DFT results

LaIr3Si7 (space group R-3c) was studied in DFT-r2SCAN, where its V<sub>zz</sub>(Ir) equals -13.9 ×10²¹ V/m² and its Ir-site field-gradient asymmetry parameter equals 0.71.
Within r2SCAN+rVV10, Sr3Ir2Sb4 (space group C2/m) is found to have a V<sub>zz</sub>(Ir) of -5.17 ×10²¹ V/m², an Ir-site field-gradient asymmetry parameter of 0.84, a magnitude of e²qQ/h at the Ir site of 102 MHz and a highest ν<sub>NQR</sub>(Ir) of 56.6 MHz.
tetragonal Al1 Ca2 Fe1 O3 P1 (space group P4/nmm) was studied in DFT-r2SCAN, where its V<sub>zz</sub>(Al) equals 1.37 ×10²¹ V/m², its magnitude of e²qQ/h at the Al site equals 4.86 MHz and its highest ν<sub>NQR</sub>(Al) equals 1.46 MHz.
tetragonal Al4 Ir1 La1 Si2 (space group P4/mmm) was studied in DFT-r2SCAN, where its V<sub>zz</sub>(Ir) equals 9.96 ×10²¹ V/m² and its Ir-site field-gradient asymmetry parameter equals 0.00.